Calculated properties

rev-vdW-DF2 predicts that SiH2(NHtBu)2 adsorbed on bare TiN(100) (molecular adsorbate, areal density 0.56 nm⁻²) has a shortest bond from adsorbate Si to surface N of 1.76 Å.